Calculated properties

We ran r²SCAN on the (10-10) surface of MnNi3Ga2 in P-3m1 (7.0 Å film) and found that its work function Φ is 4.70 eV.
When an As_Se center (next to 3 Al) in a sheet of AlInSe3 (8.33% As substitution) is calculated with HSE06 (remark: doubtful), the work function Φ is 6.54 eV.
We ran HSE06 on a (110)-oriented surface of tetragonal Cu4Pd5 in I4/mmm, #139 (5.7-Å-thick slab) and found that its work function Φ is 5.09 eV.
When a (110)-oriented surface of cubic SnNiMn in F-43m, #216 (4.1-Å-thick slab) is calculated with LDA, the work function Φ is 4.27 eV.
We ran HISS on a (11-20)-oriented surface of rhombohedral PdTi2N in R-3m, #166 (5.9-Å-thick slab) and found that its work function Φ is 3.33 eV.
We ran LDA on a (101)-oriented surface of ThCr2Si2-type Co2LaP2 (10.6-Å-thick slab) and found that its work function Φ is 4.68 eV.
We ran mBEEF on a (010)-oriented surface of orthorhombic Cu2NiSc3 in Cmmm, #65 (13.4-Å-thick slab) and found that its work function Φ is 3.50 eV.
When a (001)-oriented surface of tetragonal Al2Os in I4/mmm, #139 (4.1-Å-thick slab) is calculated with r²SCAN (remark: doubtful), the work function Φ is 3.50 eV.
We ran optPBE-vdW on a Cl_S center (site 1 of 3) in a sheet of ordered ZrS1.5Se0.5 (1 out of 18) (remark: doubtful) and found that its work function Φ is 5.20 eV.
We ran TM on the (10-11) surface of Rh2AgSn4 in R-3m (10.9 Å film) and found that its work function Φ is 4.34 eV.
We ran HSE06 on the (110) surface of TaPt4 in I4/m (13.3 Å film) and found that its work function Φ is 4.89 eV.
We ran r²SCAN on a (11-20)-oriented surface of trigonal Cu2AgCo3 in P3m1, #156 (7.7-Å-thick slab) (remark: doubtful: the cells may differ in a second way, such as a distortion that only some of them made, so their differences needn't come from the stated change) and found that its work function Φ is 4.29 eV.
When a (001)-oriented surface of tetragonal AlFe2 in I4_1/amd, #141 (22.3-Å-thick slab) is calculated with HSE06 (remark: doubtful), the work function Φ is 4.52 eV.
When a (10-10)-oriented surface of hexagonal Ag3Pt2Sc3 in P-62m, #189 (12.5-Å-thick slab) is calculated with r²SCAN, the work function Φ is 3.63 eV.
When a (110)-oriented surface of tetragonal Ag2Nb3 in I4/mmm, #139 (7.1-Å-thick slab) is calculated with WC, the work function Φ is 4.28 eV.
When the (110) surface of Cr3CN in Cmcm (7.9 Å film) is calculated with v2-sregTM, the work function Φ is 4.23 eV.
When a (110)-oriented surface of tetragonal Al3CuNi4 in P4/mmm, #123 (6.1-Å-thick slab) is calculated with r²SCAN, the work function Φ is 4.88 eV.
When a (101)-oriented surface of tetragonal Al3Ni2Ru in P4/mmm, #123 (8.4-Å-thick slab) is calculated with HSE06, the work function Φ is 4.45 eV.
We ran PBEsol on a (111)-oriented surface of L12 AgPd3 (11.3-Å-thick slab) and found that its work function Φ is 5.22 eV.
We ran PBEsol on a (010)-oriented surface of orthorhombic InNi4Sb in Cmcm, #63 (8.7-Å-thick slab) and found that its work function Φ is 4.12 eV.
We ran HSE06 on the (110) surface of TiRu5Al4 in P4/mmm (4.2 Å film) and found that its work function Φ is 4.64 eV.
We ran HSE06 on a (11-20)-oriented surface of hexagonal VTi2C in P6_3/mmc, #194 (7.3-Å-thick slab) and found that its work function Φ is 3.30 eV.
When a (001)-oriented surface of triclinic In2Ag2Au3 in P-1, #2 (13.2-Å-thick slab) is calculated with MS-B86bl, the work function Φ is 3.87 eV.
When a (100)-oriented film of IrLa3 (thickness t ≈ 11 Å) is calculated with vdW-DF-C09, the work function Φ is 2.31 eV.